Sr4IrRuO8 (Cmmm) by MACE-MPA-0 (machine-learned potential) (remark: doubtful: the cell and its end members may not have kept one structure) → mixing enthalpy with respect to I4/mmm Sr2RuO4 and I4/mmm Sr2IrO4 -1.041 meV atom⁻¹